| formula | system | theory | remark | ⁶⁹Ga quadrupole coupling constant [MHz] | asymmetry parameter η | spin-up minus spin-down electron count in the atom's Voronoi cell [electrons] | s-projected spin magnetization within the atom's PAW sphere [electrons] | PAW-sphere p spin population of the atom [electrons] | d-orbital spin population in the atom's PAW sphere [electrons] |
|---|---|---|---|---|---|---|---|---|---|
| GaN | Mn–vacancy defect pair (Mn(Ga)–V(Ga)), charge +1, spin 2, about C1 symmetry, nucleus: Ga with 4 N at 1.93 to 1.94 Å, 4.53 Å from the atom with the most spin | DFT-HSE06 | a state with opposed spins is lower; the ground state is unsure | 8.42 | 0.44 | -0.003 | -0.006 | -0.010 | 0.010 |